Calculated properties

MoN (P6_3/mmc, no. 194), +2% biaxial strain in the (0001) plane by DFT-LDA -> relative change in the (0001) interplanar spacing -1.136 %
ZnMgO2 (R-3m, no. 166), -1.5% biaxial strain in the (0001) plane by DFT (PBEsol) -> relative change in the (0001) interplanar spacing 0.940 %
rhombohedral BaTiO3 (R3m), +1% biaxial strain in the (0001) plane by DFT (PBEsol) -> relative change in the (0001) interplanar spacing -0.307 %
Sc2Ge2Te5 (P-3m1, no. 164), +1.2% biaxial strain in the (0001) plane by rev-vdW-DF2 -> relative change in the (0001) interplanar spacing -0.856 %
ReMo3S5Se3 (P3m1, no. 156), -0.8% biaxial strain in the (0001) plane by PBE+D3(BJ) -> relative change in the (0001) interplanar spacing 0.291 %
AuAg3I4 (P3m1, no. 156), -0.5% biaxial strain in the (0001) plane by PBE+D3(BJ) -> relative change in the (0001) interplanar spacing 0.350 %
Pb3Ba (R-3m, no. 166), -2.25% biaxial strain in the (0001) plane by r2SCAN meta-GGA -> relative change in the (0001) interplanar spacing 1.306 %
NiFe5O8 (R-3m, no. 166), -0.5% biaxial strain in the (0001) plane by DFT (PBE) (remark: not the ground state) -> relative change in the (0001) interplanar spacing 0.408 %
hcp Ag (P63/mmc), -1% biaxial strain in the (0001) plane by DFT-LDA -> relative change in the (0001) interplanar spacing 0.821 %
NiFeSi2O6 (R-3, no. 148), +1% biaxial strain in the (0001) plane by DFT (PBE) -> relative change in the (0001) interplanar spacing -0.929 %
Sn2WZrS4 (P-6m2, no. 187), +2.25% biaxial strain in the (0001) plane by rev-vdW-DF2 -> relative change in the (0001) interplanar spacing -1.066 %
PbSiP2 (P3m1, no. 156), -1.5% biaxial strain in the (0001) plane by PBE+D3(BJ) -> relative change in the (0001) interplanar spacing 0.302 %
Mo3WTe8 (P-6m2, no. 187), +2.4% biaxial strain in the (0001) plane by rev-vdW-DF2 -> relative change in the (0001) interplanar spacing -1.242 %
8H-ZnS (P63mc), -1.2% biaxial strain in the (0001) plane by r2SCAN meta-GGA -> relative change in the (0001) interplanar spacing 0.755 %
HgCdSe2 (P3m1, no. 156), -0.5% biaxial strain in the (0001) plane by r2SCAN meta-GGA -> relative change in the (0001) interplanar spacing 0.453 %
HfSnS2Te2 (P3m1), -1% biaxial strain in the (0001) plane by PBE+D3(BJ) -> relative change in the (0001) interplanar spacing 0.736 %
Mo2W2SSe7 (P3m1, no. 156), -1.5% biaxial strain in the (0001) plane by PBE+D3(BJ) -> relative change in the (0001) interplanar spacing 0.592 %
MoWN2 (P3m1, no. 156), -1.5% biaxial strain in the (0001) plane by DFT (PBEsol) -> relative change in the (0001) interplanar spacing 1.020 %
4H-Ge (P63/mmc), +1.5% biaxial strain in the (0001) plane by DFT (PBEsol) -> relative change in the (0001) interplanar spacing -0.585 %
Al3In3N5P (P3m1, no. 156), -0.75% biaxial strain in the (0001) plane by r2SCAN meta-GGA -> relative change in the (0001) interplanar spacing 0.461 %
Ti4AlN3 (P63/mmc), +1% biaxial strain in the (0001) plane by DFT (PBEsol) -> relative change in the (0001) interplanar spacing -0.541 %
3R-CaSi2 (R-3m), +1.2% biaxial strain in the (0001) plane by DFT (PBEsol) -> relative change in the (0001) interplanar spacing -0.477 %
GaInZn2O5 (P6_3/mmc, no. 194), +1.5% biaxial strain in the (0001) plane by DFT (PBEsol) -> relative change in the (0001) interplanar spacing -1.382 %
Sn2S3Se (P3m1, no. 156), -0.5% biaxial strain in the (0001) plane by PBE+D3(BJ) -> relative change in the (0001) interplanar spacing 0.387 %
Ge5Si2C (P3m1, no. 156), -1% biaxial strain in the (0001) plane by DFT-LDA -> relative change in the (0001) interplanar spacing 0.395 %
Li5NaP2 (P3m1, no. 156), +1% biaxial strain in the (0001) plane by DFT (PBEsol) -> relative change in the (0001) interplanar spacing -0.457 %
NbTaN2 (P-6, no. 174), -1% biaxial strain in the (0001) plane by DFT (PBEsol) -> relative change in the (0001) interplanar spacing 0.543 %
Cd4KP3 (R-3m, no. 166), -3% biaxial strain in the (0001) plane by DFT (PBEsol) -> relative change in the (0001) interplanar spacing 2.259 %
ZrTiSe2S2 (P3m1), +0.5% biaxial strain in the (0001) plane by PBE+D3(BJ) -> relative change in the (0001) interplanar spacing -0.207 %
Nb2LiKO6 (R3, no. 146), -3% biaxial strain in the (0001) plane by DFT (PBE) -> relative change in the (0001) interplanar spacing 2.277 %
1H-CaAlSi (P-6m2), +1% biaxial strain in the (0001) plane by DFT (PBE) -> relative change in the (0001) interplanar spacing -0.471 %
wurtzite LiF, -1% biaxial strain in the (0001) plane by DFT (PBEsol) -> relative change in the (0001) interplanar spacing 1.256 %